Computed values

compound & symmetry & system & method & remark & energy of formation [eV] \\
\hline
Ga₅Al₂As₇ & Imm2, #44 & neutral arsenic on the gallium site (AsGa) (site 3 of 3), 28-atom simulation cell, with respect to the elemental phases & r2SCAN & - & 2.32 \\
MgZn₅S₃Te₃ & P3m1, #156 & neutral tellurium vacancy (VTe) (site 2 of 3), 36-atom simulation cell, with respect to the elemental phases & vdW-DF-cx & doubtful: it includes the strain energy of another functional's geometry & 2.35 \\